* CsKH2O2 (P1): HSE06+BSE refractive index at 589 nm with excitons 1.754